Calculated properties

Q: What does r2SCAN meta-GGA give for Al2 Ni1 Pt5 (I4/mmm, tetragonal)?
A: The net spin moment is 0.15 μB per atom.

Task: estimate the SOGGA result for a neutral Al vacancy (site 1 of 3) in Ga4Al3N5P2 (Cm) (28-atom cell) (remark: doubtful).
Answer: total spin magnetic moment of the cell 0.382 μB and max. atomic spin moment m_s 0.106 μB

Q: What does HSE06 hybrid DFT give for P_Se (next to 1 Mg and 3 Zn) in ordered Mg₀.₅Zn₀.₅Se₀.₇₅Te₀.₂₅ (Cm, monoclinic) (substitution level 1/12)?
A: The theoretical width of the largest electronic gap close to E_F is 2.341 eV and the theoretical energy of the lowest unoccupied state relative to the highest occupied state is 0.000 eV.

Task: estimate the HSE06 hybrid DFT result for Sn_Si (4-fold site) in Pt2 Sc1 Si2 (P4/nmm, tetragonal) (substitution level 1/16).
Answer: electronic density of states near the Fermi level (within about 0.4 eV) 0.332 states/eV per atom

Q: What does HSE12s give for a 2D sheet of Ni2 Ta1 Te2 (Pnma, orthorhombic) (2 ML)?
A: The workfunction is 4.59 eV.

Q: What does rev-vdW-DF2 give for the (110) surface of CsCl-type LuCd (Pm-3m) (12.8 Å film)?
A: The electronic density of states near the Fermi level (within about 0.2 eV) is 0.950 states/eV per atom.

Task: estimate the HSE06 hybrid DFT result for a neutral Hf-on-V antisite (site 2 of 2) in HfV6Ga6 (Immm) (26-atom cell).
Answer: electronic density of states near the Fermi level (within about 0.4 eV) 0.602 states/eV per atom

Task: estimate the PBEsol+DMFT result for neutral v_Co in Al1 Co2 Hf2 Pt2 Zn1 (P4̄m2, tetragonal) (32 atoms/cell).
Answer: max. long-lived d moment (PM state) 0.929 μB and max. d-shell μ_inst 1.567 μB

Q: What does GGA-PBEsol give for a neutral Se-on-S antisite (site 1 of 2) in Pb6S2Se3Te (P3m1) (36-atom cell, from the pure elements)?
A: The energy of formation is 0.04 eV.

Task: estimate the r2SCAN meta-GGA result for W_Nb in Al1 Co1 Nb1 (I4mm, tetragonal) (substitution level 1/9).
Answer: lattice parameter a 2.891 Å, lattice constant c 10.12 Å, ⟨d_NN⟩ (dopant site, 14-fold coordination) 2.840 Å and volume change per atom -0.808 %

Q: What does HSE06+D3(BJ) give for manganese(II) fluorosulfate (MnS₂O₆F₂) (P3̄, trigonal)?
A: The directional harmonic mean hole mass ⟨1/m_h*⟩⁻¹ is 4.154 m_0 and the max. atomic spin moment m_s is 4.478 μB.

Task: estimate the HSE06 hybrid DFT result for Al substituting for Ge (next to 2 Ge and 8 Ti) in Ti4TaGe3 (C2/c) (1 in 12).
Answer: electronic density of states near the Fermi level (within about 0.4 eV) 0.503 states/eV per atom